orthorhombic Zr₂Ta₆Rh (space group Immm, No. 71) was studied in PET-OMat-S (machine-learned potential), where its B0 equals 159 GPa.